Calculated properties

| crystal | case | method | remark | result |
|---|---|---|---|---|
| bare TiN(100) surface | surface Ti atom (bonded to 5 N, and to O of the adsorbate; 0.1 Å above the adsorbate-free surface's top heavy atom; one of 2 alike) beside intact adsorbed O2, coverage 0.86 per nm² | r2SCAN+rVV10 | - | shortest Ti–N bond length 2.14 Å; distance from Ti to its farthest bonded N neighbor 2.22 Å; bond length between surface Ti and adsorbate O 1.91 Å |
| Ni(PF3)4 on the bare copper (111) surface | coverage 1.14 per nm², intact | r2SCAN+rVV10 | at best metastable, as a reacted form is lower in r2SCAN+rVV10 | q_ads (Bader, net) -0.12 e; Φ(with adsorbate) − Φ(without adsorbate) -0.34 eV |